Task: estimate the r²SCAN result for YAgSnS3 (Pnma).
Answer: S 3p orbital occupancy per atom 4.8 and occupied S 3p band center relative to the valence band maximum -2.64 eV